Formula & Symmetry & System & Method & Result \\
\hline
ordered WSe0.25S1.75 & Cm, no. 8 & - & PBE+D3(BJ) & unit cell dimension a 25.07 angstrom; b-axis length 3.169 angstrom; c-axis lattice parameter 5.486 angstrom; interaxial angle β in the conventional cell 102.6 ° \\
InSb & - & (110) film, about 12 Å thick & GGA-PBEsol & unit cell dimension a 4.612 angstrom; b-axis length 6.523 angstrom; average nearest-neighbour interatomic distance 2.813 angstrom; vertical distance between the top and bottom atoms 9.773 angstrom \\
ordered Mg0.5Zn0.5Se & R3m, no. 160 & - & GGA-PBEsol & unit cell dimension a 4.085 angstrom; c-axis lattice parameter 20.11 angstrom; density ρ 4.245 g cm⁻³; average nearest-neighbour interatomic distance 2.472 angstrom; mean interatomic distance between selenium and its 4 nearest neighbouring atoms 2.506 angstrom \\
matlockite-type BaClF & - & O atom occupying a F lattice site (O_F), 12.5% O-doped & r²SCAN & unit cell dimension a 4.429 angstrom; c-axis lattice parameter 7.177 angstrom; average bond length at the dopant site (4 nearest neighbors) 2.675 angstrom; ΔV_atom/V_atom 0.568 % \\
ordered Ta0.25Nb0.75P & P1, no. 1 & - & GGA-PBEsol & unit cell dimension a 3.318 angstrom; b-axis length 6.119 angstrom; c-axis lattice parameter 6.623 angstrom \\
Pb2Pd3S2 & R-3m, no. 166 & As atom occupying a Pb lattice site (As_Pb) (6-fold site), 25% As-doped & GGA-PBEsol & unit cell dimension a 5.978 angstrom; c-axis lattice parameter 13.29 angstrom; average bond length at the dopant site (6 nearest neighbors) 2.629 angstrom; ΔV_atom/V_atom -2.589 % \\
CaLa2O6Sn & R-3, no. 148 & Sb atom occupying a Sn lattice site (Sb_Sn), 1 of 4 replaced & GGA-PBE & unit cell dimension a 6.027 angstrom; c-axis lattice parameter 14.46 angstrom; average bond length at the dopant site (6 nearest neighbors) 2.148 angstrom; ΔV_atom/V_atom 1.103 % \\
FeIP & Pmn21, no. 31 & - & GGA-PBEsol & unit cell dimension a 3.538 angstrom; b-axis length 5.049 angstrom; c-axis lattice parameter 5.833 angstrom \\